Calculated properties

1. triclinic Li7W5O16 (P1, no. 1): r2SCAN+U density 6.94 g/cm³, energy above competing phases 57 meV/atom
2. monoclinic Ba(BrO3)2·H2O (C2/c, no. 15): HSE06 hybrid DFT calculated band gap 6.02 eV
3. (201)-oriented tetragonal BaSrCu2O4 surface (P4/mmm, no. 123): r2SCAN meta-GGA surface energy 0.95 J/m2
4. monoclinic TaCo2B (P21/c, no. 14): PBEsol+DMFT at 600 K with a fixed double counting magnetic ions' share of the states at the poorer edge of the gap by DMFT, taken as 0 if there is no gap or a wide band sets it 0.00 %
5. trigonal LuSnSbO6 (P312, no. 149): r2SCAN meta-GGA density 7.42 g/cm³, energy above competing phases 31 meV/atom, cohesive energy 5.35 eV/atom
6. chalcopyrite-type CuPN2: HSE06 hybrid DFT calculated band gap 3.27 eV
7. tetragonal NaMgSb (P4/nmm, no. 129): diffusion Monte Carlo on cohesion (with LDA's fixed nodes, against r2SCAN) correction by diffusion Monte Carlo to the cohesive energy -0.06 eV per atom
8. AgZnGaS3 (Cm): r2SCAN+rVV10 bulk modulus 75 GPa
9. orthorhombic Ba2CeMnO5 (Imma, no. 74): r2SCAN+U volume 17.3 Å³/atom
10. monoclinic Ti6N5 (C2/m, no. 12): r2SCAN meta-GGA density 5.23 g/cm³, energy above competing phases -31 meV/atom, cohesive energy 6.59 eV/atom, states at Fermi level 0.45 per eV per atom
11. orthorhombic Ga2Te2S (Imm2, no. 44): HSE06 hybrid DFT calculated band gap 2.24 eV
12. cubic AsTe (Fm-3m, no. 225): r2SCAN meta-GGA relative energy of the zinc-blende form 369 meV per atom
13. Ho3Fe2Ge4 (C2/m), (31-1) surface: r2SCAN meta-GGA work function 3.86 eV
14. tetragonal copper magnesium tin sulfide (I-42m, no. 121): HSE06 hybrid DFT calculated band gap 1.48 eV; vs measured: band gap = 1.6 eV
15. C54 titanium digermanide: DFT (PBEsol) net magnetic moment 0.00 μB/atom
16. X2-scandium oxyorthosilicate: diffusion Monte Carlo on cohesion (with LDA's fixed nodes) cohesive energy by diffusion Monte Carlo 6.87 eV per atom
17. Zn5In2Te8 (P2), (001) surface: r2SCAN+rVV10 (remark: may be polar) surface energy 0.68 J/m2
18. trigonal ScCu2P2 (P-3m1, no. 164): r2SCAN meta-GGA bulk modulus 119 GPa
19. orthorhombic (ClOF2)(AsF6) (Pna21, no. 33): diffusion Monte Carlo on cohesion (with LDA's fixed nodes) cohesive energy by diffusion Monte Carlo 2.75 eV per atom
20. Ti3ZnC2 MAX phase: r2SCAN meta-GGA volume 12.6 Å³/atom
21. monoclinic Li5Cu2Fe5O12 (C2, no. 5): r2SCAN+U formation energy -1.72 eV/atom
22. cubic cesium perchlorate: HSE06 hybrid DFT calculated band gap 7.39 eV
23. Ca7Ge3N2 (Cmmm): r2SCAN meta-GGA density 3.28 g/cm³, energy above competing phases -8 meV/atom, cohesive energy 3.84 eV/atom, states at Fermi level 0.16 per eV per atom
24. orthorhombic Mg2TeO5 (Cmcm, no. 63): AFQMC on the volume (with the RPA's size correction) volume by AFQMC 12.16 Å³ per atom, correction by AFQMC to the volume -0.2 %, bulk modulus by AFQMC 128.6 GPa
25. tetragonal PtCrSbO6 (P42nm, no. 102): r2SCAN+U formation energy -1.57 eV/atom
26. triclinic ZnNi9O10 (P-1, no. 2): r2SCAN+U density 6.80 g/cm³, energy above competing phases 13 meV/atom
27. (110)-oriented tetragonal LaNiGe3 surface (I4mm, no. 107), non-spin-polarized: r2SCAN meta-GGA surface energy 1.05 J/m2
28. tetragonal MnFe7 (I4/mmm, no. 139): r2SCAN meta-GGA formation energy 0.06 eV/atom
29. orthorhombic CdPuO4 (Cmmm, no. 65): r2SCAN meta-GGA net magnetic moment 0.00 μB/atom
30. trigonal Ca2VO3 (P-3m1, no. 164): spin-polarised G0W0 from HSE06 margin from the conduction edge up to the lowest empty d level by G0W0 from HSE06 0.00 eV
31. (111)-oriented elpasolite cesium lithium yttrium chloride surface: r2SCAN+rVV10 surface energy 0.28 J/m2
32. (001)-oriented orthorhombic BaCoSi2 surface (Pmmn, no. 59), non-spin-polarized: r2SCAN meta-GGA surface energy 0.64 J/m2